First-principles data

Compound & Space group & System & Functional & Remark & Result \\
\hline
diamond cubic Si & Fd-3m & B on Si's site next to interstitial Cr, charge +1, spin 2, about Cs symmetry, nucleus: Si with 1 B at 2.09 Å and 3 Si at 2.39 Å, 4.32 Å from the atom with the most spin & r2SCAN on HSE06 geometries & - & local spin population from Voronoi analysis 0.002 electrons \\
InGaZnO$_4$ & P2/m & point defect V$_{In}$, Ga and Zn ordered in rows, charge 0, spin 1/2, on the In site with 6 O at a mean 2.19 Å, about C1 symmetry, nucleus: In with 6 O at 2.08 to 2.41 Å, 2.41 Å from the atom with the most spin & hybrid DFT (HSE06) & the state is in doubt; the isotropic part lacks core polarization & A(¹¹⁵In) principal value (smallest in magnitude) -21.6 MHz; principal ¹¹⁵In hyperfine coupling constant of intermediate magnitude -21.7 MHz; ¹¹⁵In hyperfine A-tensor eigenvalue with the largest absolute value -23.3 MHz \\
[La(C$_3$H$_2$O$_4$)(H$_2$O)$_8$]⁺ cation in water & - & capped square antiprismatic, singlet, ligand bound by 1 carboxyl O; ligand, in any protonation state: malonate & ωB97M-V/SMD//B3LYP-D4 with no outer waters & - & IAO-derived charge on the lanthanum atom 1.70 e; intrinsic atomic orbital charge on the malonate ligand -1.52 e; average IAO charge per water ligand 0.10 e; partial charge on the most positive H atom from intrinsic atomic orbital analysis 0.425 e \\
bare Cu(111) versus amorphous SiO2 with 4.1 OH per nm² & - & initial uptake of isopropoxodimethylaluminium with no inhibitor, precursor at 10 Pa & transition-state theory on r2SCAN+rVV10 (no better than guessing on published processes) & this method missed its lab check on sticking probabilities; first steps on ideal surfaces, not a film's selectivity; one patch of a glass that a learned potential made; the reference surface relaxed to a lower form; the slab has a lower form; this approach missed its lab check on selectivity; uptake on Cu(111) may be too high; uptake on SiO2 may be too high & log10 of the ratio of the uptake rate on Cu(111) to that on SiO$_2$ at 150 °C 0.0; log10 of the ratio of the uptake rate on Cu(111) to that on SiO$_2$ at 250 °C 0.0; log10 of the ratio of the uptake rate on Cu(111) to that on SiO$_2$ at 350 °C 0.0 \\
La$_2$Ni$_2$Zn & Immm & r2SCAN-optimized geometry with lattice parameters a < b < c & PBEsol + Boltzmann transport with a constant mean free path & not checked against measurements & transverse orbital magnetoresistance ratio averaged over three axes for field times mean free path of 100 T nm 2.5 %; transverse orbital magnetoresistance ratio averaged over three axes for field times mean free path of 1000 T nm 60 %; orbital LMR at B × MFP = 100 T nm (mean of three axes) 0.98 %; orbital LMR at B × MFP = 1000 T nm (mean of three axes) 24 % \\
the reaction Al(Me-amd)I2* → Al(Me-amd)I* + I* on Al/Co-terminated CoAl(110) & - & Me-amd: N,N'-dimethylacetamidinate & harmonic transition-state theory on r2SCAN+rVV10//rev-vdW-DF2 & the same calculation in rev-vdW-DF2 missed its lab check on barriers; the slab's lower magnetic state isn't used & log₁₀ of the surface reaction probability per collision from the gas phase at 300 °C 0.0 \\
single As-for-Ni substitution 4.0 Å under the mixed Ni–Si termination of NiSi(111) & - & indexed with b < a < c & rev-vdW-DF2 & metastable, as a structure with a displaced host atom lies over 1 eV lower & As height above the topmost atoms of the clean surface -3.94 angstrom; off-center displacement of As 0.22 angstrom; shortest d(As–Si) 2.41 angstrom; shortest d(As–Ni) 2.58 angstrom; Bader charge of the arsenic atom -0.58 e; largest host-lattice atomic displacement u$_{max}$ 0.36 angstrom \\
gaseous SiCl3(SH) & - & name: trichloro(sulfanyl)silane & B2GP-PLYP-D3(BJ)//ωB97X-D3(BJ) & not checked against measurements & ionisation energy (vertical) 10.42 eV; adiabatic ionisation energy 9.95 eV; adiabatic electron affinity 0.61 eV; vertical photodetachment energy of the anion 2.78 eV \\
gaseous Ta(SH) & - & name: (sulfanyl)tantalum & binary-encounter-Bethe (BEB) theory on Hartree-Fock orbitals with an ωB97M-V threshold & not checked against measurements; Hartree-Fock's electronic state may differ from DFT's; a ground state's spin is unsure & peak total electron-impact ionisation cross-section 10.0 Å²; electron energy at the peak of the ionisation cross section 56 eV \\
MgO & - & point defect Pt$_{Mg}$, charge q = 0, 2S = 2, n$_{def}$ = 1×10²⁰ cm⁻³ & HSE06 (partly with r2SCAN force constants) + T-matrix and Boltzmann transport & the same calculation in r2SCAN missed its lab check; leaves out scattering by the defect's spin or reorientation & phonon thermal conductivity k$_{ph}$ at 300 K for a Casimir length of 20 nm 17.0 W/mK; phonon thermal conductivity k$_{ph}$ at 300 K for a Casimir length of 100 nm 25.5 W/mK; phonon thermal conductivity k$_{ph}$ at 300 K for a Casimir length of 1000 nm 31.8 W/mK \\
Ir & Fm$\bar{3}$m & free-standing (111) slab, 1.11 nm thick,, 5-atomic-layer slab, ordered Cl adsorption on the top side at a coverage of 7.8 × 10¹⁴ atoms/cm², conduction along [10$\bar{1}$] at 300 K & PBEsol + non-self-consistent spin-orbit coupling on rescaled r2SCAN geometries & not checked against measurements; the adsorbed atoms are so close that they probably repel and overlap & width-normalized ballistic conductance at ΔE$_F$ = -0.2 eV 19.2 G₀/nm; width-normalized ballistic conductance at ΔE$_F$ = -0.1 eV 19.4 G₀/nm; width-normalized ballistic conductance at ΔE$_F$ = +0.1 eV 18.4 G₀/nm; width-normalized ballistic conductance at ΔE$_F$ = +0.2 eV 18.3 G₀/nm \\
amorphous indium gallium zinc oxide with an atomic ratio of In:Ga:Zn = 5:1:3 & - & In atom (bonded to 6 O; 3.68 Å from the defect) at interstitial H (charge +1; as a hydroxyl; nearest metals Zn at 2.4 Å, In at 2.6 Å, Ga at 2.6 Å, In at 2.8 Å and In at 3.1 Å) & LAK on r2SCAN geometries & such values missed their lab check, which had only other elements; a learned potential made the glass; the sign means little, as η is near 1 & ¹¹⁵In NQCC (C_Q) 116 MHz \\
diffusion of the Si vacancy along the coincidence interface of Si-terminated CoSi2(111) with Si-terminated 3C-SiC(111) & - & matched at 9:13 surface cells, rotated by 13.9°, SiC strained by 1.5% and 1.5% & RPBE & the same calculation in r2SCAN missed its lab check; an idealized interface & ΔE$_{seg}$ (reference: same defect in bulk CoSi$_2$, negative = segregation favored) -0.71 eV \\
Al-terminated Os2Al3-type Ru2Al3(001) with a flat, clean surface & - & cut with its top layer 1.51 Å above the next (Ru) layer, primitive surface cell & r2SCAN + Boltzmann transport & this method missed its lab check on pure metals & diffuse scattering fraction 1 - p (0 for specular scattering) 0.004; thickness-normalised excess resistivity Δρ·d for one surface of a thick film 0.07 μΩ cm nm; diffuse scattering fraction 1 - p before relaxation (0 for specular scattering) 0.003; surface-scattering contribution to the resistivity–thickness product per surface, thick-film limit, for fully diffuse scattering (p = 0) 17.13 μΩ cm nm \\
polar orthorhombic (Pca21) Hf0.5Zr0.5O2 with B on 12.5% of the cation sites and compensating vacancies on 3.12% of the O sites & - & stress-free, one quasi-random Hf14Zr14B4O62 cell, uniform polarization reversal through the tetragonal structure & r2SCAN+rVV10 & not checked against measurements; the tetragonal structure is no minimum here, so the path may pass by others & ferroelectric switching barrier 101.2 meV per formula unit; energy offset of the reversed-polarization state from the starting state, without dopant migration 12.5 meV per formula unit; P$_s$ along c (ΔP/2) 41.1 μC/cm² \\
Cu & Fm$\bar{3}$m & foreign W atom on the (111) crystal face, W adsorbed at a terrace fcc site, one atom every 7.6 Å along the step direction, unreconstructed stepped (332) surface with 11.7 Å wide terraces separated by close-packed, {111}-microfaceted B steps & DFT (PBEsol) & not checked against measurements; on a coarse k-mesh & relative energy (lowest-energy terrace adatom site set to zero) 0.08 eV \\
an isolated pair of neutral Cr and Ag atoms & - & lowest electronic state found, positive if the Ag end is positive & scalar-relativistic r2SCAN & - & dipole moment at R = 2 Å -1.57 D; dipole moment at R = 2.2 Å -1.60 D; dipole moment at R = 2.4 Å -1.65 D \\
Mo & Im$\bar{3}$m & vacancy-assisted lithium migration, substitutional on the Mo site, paired with V_Mo & DFT (r2SCAN) & not checked against measurements & migration barrier in all three dimensions 1.35 eV; highest transition-state energy among the impurity hops, referenced to the ground-state impurity–vacancy complex 0.51 eV; binding energy of the solute–vacancy pair (positive values mean binding) 0.04 eV \\
a bilayer of PtSSe (S-Pt-Se from the bottom) on H-MoTe2 midway between AbA BcA and AbA CaB stacking & - & sites lettered from the bottom, anions in capitals, strained to a common lattice & DFT (LDA) & not checked against measurements & energy with respect to AbA BcA stacking 54.32 meV per unit cell; vdW gap d$_{vdW}$ (atomic plane to atomic plane) 3.052 angstrom; ΔV (top vacuum − bottom vacuum) 269.7 mV \\
a-Si$_3$N$_4$ with an areal density of 4.3 per nm² for NH$_2$ and 4.3 per nm² for NH & - & dimethylbis(methylcyclopentadienyl)hafnium adsorbed, 2.33 nm² supercell & transition-state theory on ωB97M-V//r2SCAN+rVV10 & not checked against measurements; one patch of a glass that a learned potential made; the slab has a lower form & Arrhenius E$_{des}$ for intact molecular desorption at 250 °C 0.86 eV; log10 of the rate coefficient for molecular desorption in s⁻¹ at 150 °C 7.6; log10 of the rate coefficient for molecular desorption in s⁻¹ at 250 °C 9.6; log10 of the rate coefficient for molecular desorption in s⁻¹ at 350 °C 10.9; log10 of the rate coefficient for molecular desorption in s⁻¹ at 450 °C 11.8 \\
gaseous HfCl4(OH2)⁻ & - & doublet, anion of: aquatetrachlorohafnium & ωB97X-D3(BJ) & - & zero-point energy correction 0.802 eV; min. harmonic vib. freq. 47 cm-1; highest harmonic frequency 3782 cm-1 \\
Sc(OH)$_2$(H$_2$O)–OSc(OH)$_2$(H$_2$O) + H2O (aqueous Sc–O cleavage, Sc$_2$O$_3$ cluster model) & - & neat H₂O, hydrolytic route, 3 added explicit H₂O & B3LYP-D4/C-PCM & this method missed its lab check; the metal has fewer neighbors than in many solids, so may react far more easily than its film; the metal may hold too few waters; ωB97M-V's barriers on metals are below measured ones; forms with a further bridge, which can be much lower, were left out & free energy difference at 25 °C between the two points that fix the ωB97M-V barrier (upper minus lower) 37.9 kJ mol⁻¹ \\
monoclinic HfO$_2$ & - & C$_{O}$–F$_{i}$ pair, charge 0, spin 1/2, on the O site with 3 Hf at a mean 2.08 Å, about C1 symmetry, nucleus: Hf with 7 O at 2.09 to 2.27 Å and 1 C at 2.21 Å, 2.21 Å from the atom with the most spin & hybrid DFT (HSE06) & a lower, rearranged state exists; the isotropic part lacks core polarization & isotropic component of the ¹⁷⁷Hf hyperfine tensor -16.1 MHz; axial part (A∥ − A$_{iso}$)/2 of the ¹⁷⁷Hf hyperfine tensor 0.47 MHz \\
α-cristobalite SiO$_2$(101) surface with 4.9 Cl atoms per nm² & - & reaction SiMe3(NMe2) → SiMe3* + NMe2* (opening one of the surface's Si-O bonds; SiMe3(NMe2) = (dimethylamino)trimethylsilane), 1.63 nm² supercell & ωB97M-V//r2SCAN+rVV10 & not checked against measurements & reaction energy before product desorption, relative to the separated reactants 1.77 eV \\
reaction Ti(Cp)* → Ti* + (Cp)* on Si-terminated C54-TiSi2(111) & - & - & harmonic transition-state theory on optB88-vdW//rev-vdW-DF2 & the same calculation in rev-vdW-DF2 missed its lab check on barriers & log10 of the rate constant of the forward reaction in s⁻¹ at 200 °C -11.0; log10 of the rate constant of the forward reaction in s⁻¹ at 300 °C -6.8; log10 of the rate constant of the forward reaction in s⁻¹ at 400 °C -3.9 \\
amorphous indium gallium zinc oxide with an atomic ratio of In:Ga:Zn = 3:1:1 & - & O atom (bonded to 2 Ga and 1 Zn; 2.99 Å from the defect) at an O vacancy holding one H (charge -1; as H on metal; the missing O was bonded to 2 In and 2 Zn; nearest metals Zn at 2.0 Å, In at 2.3 Å, In at 2.4 Å, Ga at 2.5 Å and Zn at 2.6 Å) & HSE06 on r2SCAN geometries & such values missed their lab check; a learned potential made the glass; it may ionize in a larger cell; metals trap two of the electrons, and in HSE06 such forms are almost never as stable as charge +1 & oxygen-17 quadrupolar coupling C_Q 5.87 MHz \\
α-Rh$_2$As & - & - & LAK & not checked against measurements & ρλ at constant λ 10.3 ×10⁻¹⁶ Ω m² \\
gas-phase dissociative ionization e⁻ + TeMe(NCO) → TeMe⁺ + NCO + 2 e⁻ & - & - & B2GP-PLYP-D3(BJ)//ωB97X-D3(BJ) & not checked against measurements & minimum energy thermochemically required for the reaction at 0 K 10.95 eV \\
surface reaction COH_ads → OH_ads + C$_{ads}$ at the Si-terminated (111) surface of NiSi$_2$ & - & - & harmonic transition-state theory on optB88-vdW//rev-vdW-DF2 & the same calculation in rev-vdW-DF2 missed its lab check on barriers & log10 of the rate constant of the forward reaction in s⁻¹ at 200 °C 6.7; log10 of the rate constant of the forward reaction in s⁻¹ at 300 °C 7.8; log10 of the rate constant of the forward reaction in s⁻¹ at 400 °C 8.5; log10 of the site-normalized backward rate constant in s⁻¹ at unit coverages, 300 °C -1.3 \\
Rh & Fm$\bar{3}$m & pulled along [111] under a steady isostatic pressure of 8 GPa, otherwise free to deform, stress and strain zeroed after pressurization & DFT (r2SCAN) & run without spin, though a magnetic state lies lower at the highest stress; past the first instability in r2SCAN & lateral strain in the [1$\bar{1}$0] direction at 10% elongation -1.7 %; lateral strain in the [1$\bar{1}$0] direction at 12.5% elongation -2.0 %; lateral strain in the [1$\bar{1}$0] direction at 15% elongation -2.4 %; lateral strain in the [1$\bar{1}$0] direction at 17.5% elongation -2.7 %; lateral strain in the [1$\bar{1}$0] direction at 20% elongation -2.9 %; lateral strain in the [1$\bar{1}$0] direction at 22.5% elongation -3.2 % \\
polar o-phase (Pca21) ZrO$_2$ (001) film with 8 layers of metal ions and vacuum on both sides & - & polar along c, each face carrying 2 H$_2$O per 27 Å² cell, with 1 H⁺ fewer on the positive face and 1 more on the negative face & r2SCAN+rVV10 & not checked against measurements; sensitive to the arrangement of H & vacuum level offset ΔE$_{vac}$ (positive polar face minus negative polar face) 0.63 eV \\
gas-phase dissociative electron attachment e⁻ + HfCpF2 → HfF2 + Cp⁻ & - & - & B2GP-PLYP-D3(BJ)//ωB97X-D3(BJ) & not checked against measurements; the spin-orbit correction may lower a closed shell slightly too much & minimum energy thermochemically required for the reaction at 0 K 2.60 eV \\